Simulation summary

A Ti atom (bonded to 4 F, and to 3 O of the surface) of intact adsorbed TiF4 on clean (0001)-oriented α-Al2O3 surface (surface concentration Γ = 0.73 nm⁻²) was studied in r²SCAN ΔSCF on r²SCAN+rVV10 geometries (remark: not checked against measurements; partly dissociated, with a bond stretched by over 18%; less sure, as electrons probably drifted into a level that the hole pulls down; less sure for a transition metal in a compound), where its Ti 2p3/2 binding energy shift relative to Ti bonded to 4 F in gas-phase TiF4 equals -2.91 eV and its final-state effect on the Ti 2p3/2 core-electron binding energy shift from Ti bonded to 4 F in gaseous TiF4 equals -3.18 eV.

Within r²SCAN molecular dynamics, one impact of a neutral 25 eV Xe atom on bromine-terminated silicon (100) in the 2×1 reconstruction (one Br at each end of every dimer) (along the normal, straight-in line passing 0.93 Å from Br (z = +2.1 Å) and 0.70 Å from Si (z = 0), z from the top, slab at 0 K, depth convention positive below the host's highest atom) (remark: one trajectory, not a mean) is found to have a shortest projectile–atom distance in the 1.3 fs snapshot of 4.23 Å, a shortest projectile–atom distance in the 11.6 fs snapshot of 3.62 Å, a shortest projectile–atom distance in the 22.3 fs snapshot of 3.00 Å, a shortest projectile–atom distance in the 33.3 fs snapshot of 2.43 Å, a shortest projectile–atom distance in the 45.7 fs snapshot of 2.06 Å and a shortest projectile–atom distance in the 48.7 fs snapshot of 2.06 Å.